Q: What does DFT-r2SCAN give for a Ga atom (bonded to 4 O; 3.51 Å from the defect) at an O vacancy holding one H (charge -1; as H on metal; the missing O was bonded to 2 Ga and 1 Zn; nearest metals Zn at 1.7 Å, Ga at 1.7 Å, Ga at 2.9 Å, Ga at 3.5 Å and In at 3.8 Å) in amorphous InGaZnO4 of low density (4.75 g/cm³) (remark: such values missed their lab check; a learned potential made the glass; metals trap two of the electrons, and in HSE06 such forms are almost never as stable as charge +1)?
A: The ⁷¹Ga quadrupolar coupling constant C_Q is 10.5 MHz and the quadrupole asymmetry parameter η is 0.87.

Task: estimate the DFT-r2SCAN result for P at the (21-31) twin boundary in hcp Ru (one impurity atom per 0.93 nm²) (remark: only its sign was checked against measurements; the host has moments that may be an artifact).
Answer: change in Griffith work of interfacial separation per solute atom (Rice-Wang, negative if embrittling), solute kept at the site where cleavage finds it -1.23 eV and work of separation with solute minus that without, per area (solute not moved to another surface site after cleavage) -0.21 J/m2

Q: What does LAK give for an O vacancy in a stack of amorphous SiO2 between TiN(001) electrodes with 1.7 more O per nm² (3.9 Å from the electrode's outer plane at interface 1, in the amorphous SiO2, at a site bonded to 2 Si, 8.6×10¹³ per cm²) (remark: one site in one model; not checked against measurements)?
A: The E_form (EF = electrode Fermi level, μ referenced to molecular O2) is 5.63 eV, the E(O in the electrode on an inner N site, that N displaced towards or into the interface) − E(O at this site) is 3.43 eV, the E_scav(O), this site → pre-existing V_N in the electrode (negative = exothermic) is 1.11 eV and the segregation energy of this site's O to the nearer interface (negative = segregation favored) is 1.64 eV.

Q: What does detailed balance with unit sticking on optB88-vdW//rev-vdW-DF2 give for Si-terminated IrSi(011) with an adsorbed F atom (axes b < a < c) (remark: the same calculation in rev-vdW-DF2 missed its lab check on binding energies)?
A: The log10(k_des/s⁻¹) at 200 °C is -43.2, the log10(k_des/s⁻¹) at 300 °C is -33.1 and the log10(k_des/s⁻¹) at 400 °C is -26.0.

Q: What does r²SCAN+rVV10 give for the aminated m-HfO2(001) surface with 3.8 bridging NH2 and 3.8 bridging OH groups per nm², following uptake of 1.9 HF molecules per nm² (1.05 nm² supercell) (remark: a rebuilt layer, which a real surface needn't reach; the starting surface has a lower form)?
A: The mean Bader charge before modification of surface Hf bonded to 1 F of the added atoms is 2.68 e, the Q_Bader (mean, after modification) of surface Hf bonded to 1 added F is 2.73 e, the mean length of the intact back bonds to N, O before the modification (surface Hf bonded to 1 F of the added atoms) is 2.130 Å and the mean length of the intact back bonds to N, O after the modification (surface Hf bonded to 1 F of the added atoms) is 2.145 Å.

Task: estimate the B2GP-PLYP-D3(BJ)//ωB97X-D3(BJ) result for the ionizing electron–ZrCl4(CO) collision in the gas phase that yields the ZrCl4 cation, a neutral CO fragment and 2 free electrons (remark: not checked against measurements).
Answer: thermodynamic energy threshold E_thr at 0 K 11.58 eV

Q: What does DFT-PBEsol give for interstitial Cr diffusion in diamond (carbon) (path: the lowest for long-range travel, charge 0) (remark: a rival form or path lies close; the same calculation in r2SCAN missed its lab check)?
A: The lowest eigenvalue of the saddle-point elastic dipole tensor relative to the orientation-averaged ground state (positive for lattice expansion) is -17.0 eV, the ΔP2 (ΔP1 ≤ ΔP2 ≤ ΔP3), principal values of the saddle-point elastic dipole minus the orientation-averaged ground-state dipole, positive = expansive is 6.4 eV and the largest principal value of the saddle-point elastic dipole tensor relative to the orientationally averaged ground-state dipole tensor (positive for lattice expansion) is 14.9 eV.

Q: What does DFT-r2SCAN give for Si substituting for Co at the coincidence interface of Si-terminated CoSi2(111) with bcc Ta(110) (most stable site, one antisite atom per 1.22 nm², matched at 5:8 surface cells, rotated by 24.7°, Ta strained by 0.5% and -1.5%) (remark: an idealized interface, with no sites tried inside the Ta)?
A: The shortest Si-Si bond length at the antisite atom is 2.46 Å, the shortest Si-Ta bond length at the antisite atom is 2.64 Å, the net Bader charge of the antisite Si is -0.49 e and the Voronoi volume at the Si antisite site is 14.6 Å³.

Q: What does r²SCAN on r²SCAN+rVV10 geometries give for intact adsorbed MoO2Cl2 on Si(100)-(2×1) with one NH2 and one H coadsorbed on each dimer in a non-alternating arrangement along the row (at a coverage of 0.85/nm²) (remark: at best metastable, as a reacted form is lower)?
A: The change in the vacuum energy level from the adsorbate-free to the adsorbate-covered surface is 1.16 eV.

Q: What does r²SCAN with a full core hole give for the mean spectrum of 8 random O atoms in a-In-Zn-O (cation ratio In:Zn = 1:1) (melt-quench model no. 3, without defects, 1 eV smearing, energy calibration from the experimental ZnO peak position) (remark: not checked against measurements; a learned potential made the glass)?
A: The O K-edge absorption intensity at the top of peak 1 of 2 (as a cross section) is 0.99 Mb and the X-ray absorption cross-section σ at the 2nd of 2 O K-edge peaks is 0.83 Mb.

Q: What does HSE06 ΔSCF on r²SCAN+rVV10 geometries give for a C atom (in C4H10O3P; bonded to 3 H and C) of reacted BuPO3H2 (split into C4H10O3P (on Zr) and H (on O)) on hydroxylated monoclinic ZrO2(-111), with 4.5 bridging OH per nm² (coverage 0.75 per nm²) (remark: not checked against measurements; other products may be lower)?
A: The core-level C 1s binding-energy shift (relative to C bonded to 3 H and C in gaseous BuPO3H2) is -0.92 eV.

Q: What does scalar-relativistic r²SCAN give for the Ar + Xe system (two neutral atoms in free space) (lowest-lying state found, unrestricted orbitals)?
A: The Nα − Nβ at R = 0.7 Å is 2, the Nα − Nβ at R = 0.8 Å is 2, the Nα − Nβ at R = 0.9 Å is 2, the Nα − Nβ at R = 1 Å is 2, the Nα − Nβ at R = 1.1 Å is 2 and the Nα − Nβ at R = 1.2 Å is 2.